First-principles data

## Ca2YP in P4mm
r²SCAN results
remark: the magnetic order is undecided
largest atomic moment: 0.05 μB
magnetisation: 0.03 T
size of the spin polarisation at Fermi level: 16 %

## CuGa2PS2(001) surface in I-4m2
r²SCAN+rVV10 results
surface energy: 0.60 J/m2

## MnCrTa2N2 in P4mm
r²SCAN results
remark: the magnetic order is undecided
largest atomic moment: 3.21 μB
magnetisation: 0.00 T
size of the spin polarisation at Fermi level: 0.00 %

## Sr2BiFeO6 in Cmc21
r²SCAN+U results
net magnetic moment: 0.30 μB/atom